* MnCd3Cl8 [R-3m, No. 166]: r²SCAN+SOC magnetic anisotropy ΔE 0.0010 meV per magnetic atom
* MnTi2Si2 [Immm, No. 71]: r²SCAN+SOC magnetic anisotropy ΔE 0.042 meV per magnetic atom
* La2CoCu [P4/mmm]: r²SCAN+SOC magnetic anisotropy ΔE -0.13 meV per magnetic atom
* LuFePoO6 [P-31c]: r²SCAN+SOC magnetic anisotropy ΔE 0.015 meV per magnetic atom